a-SiO$_2$ with a free-OH surface coverage of 1.4 groups/nm², etch step (*O)3Si(OH) + H2O(g) → (*O)2Si(OH)2 + *OH (H2O breaking the Si-O back bond, with a neighbouring group of the surface as the proton's relay), at the Si atom initially coordinated to four O atoms at 1.62, 1.64, 1.64 and 1.66 Å, breaking the 1.64 Å bond, 1.45 nm² supercell by RPBE//r2SCAN+rVV10 (remark: not checked against measurements; one patch of a glass that a learned potential made; one site of one small amorphous model; the surface is metastable, as it has a lower form) → adsorption energy before reaction (negative if bound) -0.56 eV, reaction energy (from the separated reactants to the product, at the best site found) -1.23 eV
gaseous TaF5(PMe3), name: pentafluoro(trimethylphosphine)tantalum by G0W0@ωB97X-D3(BJ)//ωB97X-D3(BJ) (remark: not checked against measurements) → binding energy of occupied level 19 (counted from the highest, with levels of like energy grouped) 36.2 eV
the reaction SiCl2CH3* → CH3* + SiCl2* on Si/Ti-terminated C54-TiSi2(131) (axes a < b < c) by harmonic transition-state theory on r2SCAN+rVV10//rev-vdW-DF2 (remark: the same calculation in rev-vdW-DF2 missed its lab check on barriers) → log10 of the forward rate constant in s⁻¹ (200 °C) -5.7, log10 of the forward rate constant in s⁻¹ (300 °C) -2.5, log10 of the forward rate constant in s⁻¹ (400 °C) -0.3, log10 of the backward rate constant in s⁻¹ (300 °C, per site at unit coverages) -4.2
Ga1 In1 O4 Zn1 (space group R3m), lanthanum at the gallium position ($\mathrm{La_{Ga}}$), ordered approximant, 1×10²⁶ neutral defects/m³ by r2SCAN + T-matrix and Boltzmann transport (remark: this method missed its lab check; the real, disordered material conducts heat much less well) → lattice thermal conductivity at 300 K (along c) 13.7 W/(m K)
the reaction Ir(C2H4)2(Cp)* → Ir(C2H4)(Cp)* + C2H4* on Ir(111) precovered with 1.2 (Cp) per nm², 1.61 nm² cell by harmonic transition-state theory on rev-vdW-DF2 (remark: this method missed its lab check on clean surfaces' barriers; no saddle was found on the path; may be too fast, as any rise to the separated fragments isn't counted) → log10 of the forward rate constant in s⁻¹ (200 °C) 0.4, log10 of the forward rate constant in s⁻¹ (300 °C) 3.2, log10 of the forward rate constant in s⁻¹ (400 °C) 5.2, log10 of the reaction probability per collision from the gas (300 °C, if the layer doesn't block it) -7.3
superlattice of alternating (110) layers of perovskite SrTiO$_3$ and SrZrO$_3$, 2/2 superlattice, fully relaxed, space group Pc, pseudocubic axes with a ≤ b, single domain, 0 K, clamped strain by GGA-PBEsol (remark: the same calculation in r2SCAN+rVV10 missed its lab check; the cell is polar, so this may be a frozen ferroelectric's response; omits the quantum motion that keeps real SrTiO3 non-polar) → lowest principal static permittivity 31.7, middle principal static permittivity 68.0, highest principal static permittivity 82.9
a-InGaZnO (In:Ga:Zn = 3:2:1), O atom (bonded to 2 In and 1 Ga; 3.56 Å from the defect) at an O vacancy holding two H (charge +2; as one H on metal and a hydroxyl; the missing O was bonded to 2 In and 1 Ga; nearest metals In at 2.0 Å, In at 2.1 Å, Ga at 2.8 Å, Ga at 3.0 Å and Ga at 3.4 Å) by r2SCAN meta-GGA (remark: such values missed their lab check; a learned potential made the glass) → quadrupole coupling C_Q of ¹⁷O -3.91 MHz, field-gradient asymmetry η 0.21
zinc-blende ZnSe, interstitial hydrogen ($\mathrm{H_{i}}$), defect charge of +1 by HSE06 (partly with r2SCAN force constants) + T-matrix (remark: not checked against measurements; the defect's scattering is probably a little low; a charged defect's resonance can depend on the cell's size; rough, as an atom is too loosely held to be harmonic) → lowest resonant phonon-scattering frequency (sharp or broad, from the scattering phase shifts) 1.4 THz
Cu (space group Fm-3m), Bi impurity on the (100) surface, on unreconstructed stepped (9 -1 1) with 11.4 Å terraces and step edges parallel to [011], one Bi every 7.6 Å along the step direction by r2SCAN+rVV10 on rescaled PBEsol geometries (remark: this method missed its lab check) → binding energy to the step (from its best terrace site to its best step site, positive if it gathers at steps) 0.19 eV, change in the step energy per length (on moving the Bi from the terrace to the step) -25 meV/Å, log10 of the ratio of its best step site's occupancy to its best terrace site's (dilute Boltzmann estimate at 25 °C) 3.2, log10 of the ratio of its best step site's occupancy to its best terrace site's (dilute Boltzmann estimate at 200 °C) 2.0, log10 of the ratio of its best step site's occupancy to its best terrace site's (dilute Boltzmann estimate at 400 °C) 1.4
Co1 Si1 (space group P2$_1$3), free-standing (100) slab, 1.75 nm thick,, film of 32 atomic layers, two mixed Co/Si surfaces cut 0.87 Å above the underlying Co/Si layer, top surface covered with an ordered fluorine adlayer of 5.2 atoms nm⁻² by PBEsol on rescaled r2SCAN geometries (remark: not checked against measurements) → adsorption energy per F atom (against ½ F2, negative if bound, without zero-point energy) -3.76 eV
reactant complex of the gas-phase ligand exchange Sb(N(CH3)2)3 + Zn(C2H5)2 → Sb(N(CH3)2)2(C2H5) + Zn(N(CH3)2)(C2H5), total electron spin 0 by PW6B95-D3(BJ)//ωB97X-D3(BJ) (remark: not checked against measurements) → enthalpy at 298 K relative to the separated reactants -51.1 kJ/mol
Ru (space group Fm-3m), fully relaxed (111)[-1-12] shear deformation by r2SCAN meta-GGA → strain energy (at 1.4% shear strain) 1.3 meV/atom, strain energy (at 3.5% shear strain) 7.9 meV/atom, strain energy (at 7% shear strain) 32.3 meV/atom